First-principles data

formula, symmetry, method, result
MgNaTeI, P3m1, r2SCAN+rVV10, quadrupole coupling size (Mg) 0.536 MHz; highest NQR line (Mg) 0.161 MHz; field gradient Vzz (Te) -9.29 ×10²¹ V/m²; field gradient's asymmetry (Te) 0.00; field gradient Vzz (I) 22.1 ×10²¹ V/m²; field gradient's asymmetry (I) 0.00
LaTlI, R-3m, r2SCAN+SOC, valence spin splitting 0.00 meV; valence spin splitting coefficient α 0.00 eV Å; conduction spin splitting 0.00 meV; conduction spin splitting coefficient α 0.00 eV Å
C4H8K2N4NiO10, P21/c, r2SCAN+U+rVV10, elastic constant (C44) 19.8 GPa; elastic constant (C55) 18.5 GPa; elastic constant (C66) 13.5 GPa; elastic constant (C15) -2.1 GPa; elastic constant (C25) 2.2 GPa; elastic constant (C35) -13.5 GPa
InZn2CuSe4, I-42m, HSE06, theoretical band gap 1.4 eV